Q: What does HSE06 give for Bi1 Mg2 O6 Sb1 [R-3]?
A: The calculated band gap is 3.85 eV.